## SrGe3S4 (Pm)
r²SCAN results
elastic constant C44: 32.2 GPa
elastic constant C55: 20.7 GPa
elastic constant C66: 41.3 GPa
elastic constant C15: 6.4 GPa
elastic constant C25: -2.5 GPa
elastic constant C35: 3.1 GPa

## Ba2LaInS5 (Cmc2_1)
r2SCAN+rVV10 and r2SCAN results
elastic constant C11: 98.1 GPa
elastic constant C12: 26.7 GPa
elastic constant C13: 34.6 GPa
elastic constant C22: 29.2 GPa
elastic constant C23: 28.7 GPa
elastic constant C33: 59.8 GPa

## CuGa3As2Te2 (P-4m2)
r2SCAN+rVV10 and r2SCAN results
elastic constant C11: 121 GPa
elastic constant C12: 26.9 GPa
elastic constant C13: 49.6 GPa
elastic constant C33: 99.0 GPa
elastic constant C44: 45.6 GPa
elastic constant C66: 24.4 GPa

## SrCu4TiO(PO4)4 (P42_12)
r2SCAN and HSE06 results
elastic constant C11: 181 GPa
elastic constant C12: 21.5 GPa
elastic constant C13: 54.3 GPa
elastic constant C33: 131 GPa
elastic constant C44: 24.3 GPa
elastic constant C66: 51.2 GPa

## Al2Sn2S5 (Pna2_1)
r²SCAN results
elastic constant C11: 57.8 GPa
elastic constant C12: 7.6 GPa
elastic constant C13: 14.8 GPa
elastic constant C22: 48.6 GPa
elastic constant C23: 18.7 GPa
elastic constant C33: 50.6 GPa

## Al2SnO4 (Ama2)
r²SCAN results
elastic constant C44: 13.7 GPa
elastic constant C55: 51.0 GPa
elastic constant C66: 36.1 GPa

## Li7SbO6 (R3)
r²SCAN results
elastic constant C11: 169 GPa
elastic constant C12: 60.3 GPa
elastic constant C13: 61.9 GPa
elastic constant C33: 182 GPa
elastic constant C44: 77.0 GPa
elastic constant C14: 8.8 GPa

## BaBe(PO4)F (Cc)
r²SCAN results
elastic constant C46: -3.1 GPa

## BaAgSb (P-6m2)
r2SCAN+rVV10 and r2SCAN results
elastic constant C11: 106 GPa
elastic constant C12: 35.4 GPa
elastic constant C13: 23.0 GPa
elastic constant C33: 60.4 GPa
elastic constant C44: 25.2 GPa

## MnFe(PO4)2 (Pmc2_1)
r2SCAN+U and HSE06 results
elastic constant C11: 172 GPa
elastic constant C12: 9.1 GPa
elastic constant C13: -2.8 GPa
elastic constant C22: 123 GPa
elastic constant C23: 37.4 GPa
elastic constant C33: 149 GPa

## Tl3Ga9O2S13 (P-6)
r²SCAN results
elastic constant C11: 62.3 GPa
elastic constant C12: 32.1 GPa
elastic constant C13: 19.7 GPa
elastic constant C33: 83.9 GPa
elastic constant C44: 16.5 GPa

## Ag2MgSnSe4 (I-4)
r2SCAN+rVV10 and r2SCAN results
elastic constant C16: -0.3 GPa